Calculated properties

DFT (PBEsol) predicts that the (001) surface plane of orthorhombic Sc₂InN₃ (Immm, orthorhombic) (14.4 Å thick layer) has a mean distance to the nearest neighbour of 2.175 Å, a distance between the film's outermost nuclei of 12.84 Å and a shortest distance between two atoms of 2.120 Å. MACE-MPA-0+D3(BJ) (machine-learned potential) gives Na2Sb2Te3Se (Pm) a volume of 28.9 Å³ per atom.